Calculated properties

WC predicts that trigonal Rb₃Cl₂Br (P3̄m1, no. 164) (remark: doubtful) has a hole mass (harmonic mean over directions) of 2.598 m_e.

TASK predicts that KNaRb2Se2 (P4mm) (remark: doubtful) has a hole mass (harmonic mean over directions) of 2.303 m_e.

DFT (PBEsol) predicts that YSc2InN4 (Cmmm) (remark: doubtful: two programs disagree under PBEsol) has a hole mass (harmonic mean over directions) of 0.744 m_e.

SCAN+rVV10 gives trigonal iron titanium silicide Fe₃TiSi₂ (P3̄m1, no. 164) a hole mass (harmonic mean over directions) of 0.564 m_e.

PBEsol+D3 gives monoclinic Na₄AuHCl₂ (P2/m, no. 10) a hole mass (harmonic mean over directions) of 0.418 m_e.

r²SCAN+SOC predicts that rhombohedral potassium strontium indium bromide KSr₂InBr₆ (R3, no. 146) has a hole mass (harmonic mean over directions) of 5.619 m_e.

mBEEF predicts that orthorhombic MgSn₂S₂Se (Immm, no. 71) has a hole mass (harmonic mean over directions) of 0.200 m_e.

AM05 predicts that rhombohedral Cd₄MgSeTe₄ (R3m, no. 160) has a hole mass (harmonic mean over directions) of 0.217 m_e.

DFT (PBEsol) gives monoclinic Lu₄Te₅S (Pm, no. 6) a hole mass (harmonic mean over directions) of 0.245 m_e, a shear modulus (Hill average) of 17.82 GPa, a Young's modulus (Hill average) of 45.55 GPa, a highest zone-centre vibration of the computed cell of 258.4 cm⁻¹, an energy of mixing from Lu2Te3 and Lu2S3 in the P21/m structure of 5.974 meV/atom and a Poisson's ratio (Hill average) of 0.278.

DFT (PBEsol) predicts that orthorhombic MgCd₃STe₃ (Amm2, no. 38) has a hole mass (harmonic mean over directions) of 0.210 m_e, a shear modulus (Hill average) of 13.88 GPa, a Young's modulus (Hill average) of 37.63 GPa, a Poisson's ratio (Hill average) of 0.355 and a longitudinal speed of sound in a polycrystal of 3.467 km/s.

r²SCAN+SOC predicts that cubic silver magnesium rhodium hydride AgMgRhH₆ (F4̄3m, no. 216) (remark: doubtful) has a hole mass (harmonic mean over directions) of 1.158 m_e.

SCAN gives orthorhombic LiZrNO (Pmmn, no. 59) (remark: doubtful) a hole mass (harmonic mean over directions) of 0.459 m_e.

r2SCAN meta-GGA gives tetragonal Rb₂ZnSiTe₄ (I4̄2m, no. 121) a hole mass (harmonic mean over directions) of 0.721 m_e.

OFR2 gives MgAl2GeN4 (I-42m) (remark: doubtful) a hole mass (harmonic mean over directions) of 0.706 m_e.

r²SCAN+SOC predicts that tetragonal CuIn₃P₂S₂ (P4̄m2, no. 115) (remark: doubtful: the gap is so narrow that the bands may be inverted) has a hole mass (harmonic mean over directions) of 0.510 m_e.

DFT (PBEsol) gives orthorhombic lanthanum yttrium selenide LaYSe₃ (Pnma, no. 62) a hole mass (harmonic mean over directions) of 0.388 m_e, a shear modulus (Hill average) of 23.33 GPa, a Young's modulus (Hill average) of 61.65 GPa, a Poisson's ratio (Hill average) of 0.321 and a longitudinal speed of sound in a polycrystal of 3.960 km/s.

GFN1-xTB (tight binding) gives trigonal TiSi₃C₄ (P3m1, no. 156) a hole mass (harmonic mean over directions) of 1.247 m_e, a shear modulus (Hill average) of 91.34 GPa, a Young's modulus (Hill average) of 236.1 GPa, an elastic constant C11 of 359.2 GPa and an elastic constant C12 of 130.8 GPa.

DFT (PBEsol) gives MgAg2SiS4 (P-42m) a hole mass (harmonic mean over directions) of 1.146 m_e, a shear modulus (Hill average) of 18.56 GPa, a Young's modulus (Hill average) of 51.02 GPa, an elastic constant C11 of 84.28 GPa and an elastic constant C12 of 60.68 GPa.

r2SCAN meta-GGA gives monoclinic lead cadmium zinc selenide PbCd₂ZnSe₄ (Pm, no. 6) a hole mass (harmonic mean over directions) of 0.821 m_e.

DFT (PBEsol) gives In5As3S3 (Pmm2) (remark: doubtful: the gap is so narrow that the bands may be inverted) a hole mass (harmonic mean over directions) of 0.096 m_e.

vdW-DF-cx gives tetragonal barium zirconium lead oxide Ba₂ZrPbO₆ (I4/m, no. 87) (remark: doubtful) a hole mass (harmonic mean over directions) of 2.886 m_e.

mBEEF predicts that cubic sodium lithium phosphide NaLi₂P (Fm3̄m, no. 225) has a hole mass (harmonic mean over directions) of 0.423 m_e.

DFT (PBEsol) gives monoclinic Cs₂Mg₂Au₂SeS₃ (Cm, no. 8) (remark: doubtful) a hole mass (harmonic mean over directions) of 0.449 m_e.

rev-vdW-DF2 predicts that TiSi5C6 (P3m1) has a hole mass (harmonic mean over directions) of 0.802 m_e.